1. indium-doped wurtzite Al0.83Sc0.17N (16.7% of cation sites), fully relaxed Al32Sc8In8N48 supercell, one special quasi-random structure: r2SCAN+rVV10 (remark: this method missed its lab check) high-frequency dielectric constant perpendicular to the c axis 4.98, εzz^∞ (z ∥ c) 5.19
2. amorphous In-Ga-Zn oxide (In:Ga:Zn = 4:1:1), In atom (bonded to 6 O; 3.80 Å from the defect) at an O vacancy (charge 0; the missing O was bonded to 2 In and 2 Ga; nearest metals Ga at 1.5 Å, Ga at 1.7 Å, In at 2.3 Å, In at 2.4 Å and Ga at 3.4 Å): LAK on r2SCAN geometries (remark: such values missed their lab check, which had only other elements; a learned potential made the glass; the structure isn't a minimum in HSE06) nuclear quadrupole interaction constant C_Q(¹¹⁵In) -205 MHz
3. α-AlF3(01-12) with an added AlF3 monomer, ligand transfer F* + Si(CH3)4 → CH3* + SiF(CH3)3, which hands CH3 to the added Al atom (originally bonded to 5 F), cell area 1.92 nm²: RPBE//r2SCAN+rVV10 (remark: r2SCAN+rVV10 missed its lab check on barriers; a higher saddle may lie on the way; the barrier may be largely the molecule's release from another site; the product has a lower form) overall energy barrier, desorption included (largest energy rise from any state to any later state) 1.47 eV
4. Ag5 Ba1 (space group P6/mmm, No. 191), geometry optimized at the r²SCAN level: r2SCAN meta-GGA product of bulk resistivity and electron mean free path for current along a, with constant mean free path 21.0 ×10⁻¹⁶ Ω m², product of bulk resistivity and electron mean free path for current along c, with constant mean free path 8.97 ×10⁻¹⁶ Ω m², resistivity × mean free path (constant MFP, based on direction-averaged conductivity) 14.5 ×10⁻¹⁶ Ω m²